First-principles data

LDA on r2SCAN+rVV10 geometries gives a free-standing (101) film of 8 cation layers cut from polar orthorhombic (Pca21) ZrO2 (polar axis c, with 1 HCl taken up on each face per 37 Å² cell, faces named by its polarization as cut) (remark: not checked against measurements; the film left that phase as it relaxed, and what it became depends on the search; the bare film is only metastable) an energy change from the bare film (per HCl taken up, negative if favorable) of -3.163 eV.
HSE06 on r2SCAN+rVV10 geometries predicts that a free-standing (110) film of 6 cation layers cut from tetragonal (P42/nmc) Hf0.5Zr0.5O2 (indexed on a 3.6 × 3.6 × 5.2 Å cell, Hf and Zr in alternate planes, with 1 × (O added as a peroxide) on each face per 26 Å² cell) (remark: not checked against measurements; the bare film is only metastable; it may have no barrier to the lower form; only metastable) has an energy change from the bare film (per O added as a peroxide, taking up O2, negative if favorable) of 0.020 eV and a change in ionisation energy from the bare film (from the bulk band edge, mean of both faces) of -0.20 eV.
r2SCAN+rVV10 predicts that a free-standing (011) film of 8 cation layers cut from polar orthorhombic (Pca21) HfO2 (polar axis c, with 1 × (O replaced by N on the positive face and O replaced by F on the negative face) per 37 Å² cell) (remark: not checked against measurements; the bare film is only metastable) has an energy change from the bare film (per pair of charges put on the faces, taking up HF and NH3 and giving off H2O, negative if favorable) of -0.107 eV and a change in ionisation energy from the bare film (from the bulk band edge, mean of both faces) of 0.20 eV.